r2SCAN run on amorphous InGaZnO4 of low density (5.24 g/cm³), O atom (bonded to 2 In and 1 Ga at 1.85 to 2.13 Å) (the higher in coupling of 2 such), defect-free, quenched sample 8 (remark: such values missed their lab check; a learned potential made the glass) finished: quadrupole coupling C_Q of ¹⁷O = 4.91 MHz, field-gradient asymmetry η = 0.42
optB88-vdW//rev-vdW-DF2 run on surface reaction SiH3OC(CH3)(CHC(CH3)(O))_ads → acac_ads + SiH3_ads on Mo(321), acac: acetylacetonate (remark: the same calculation in rev-vdW-DF2 missed its lab check; it probably has a faster way to split) finished: energy of the transition state relative to the gas-phase reactant = -3.85 eV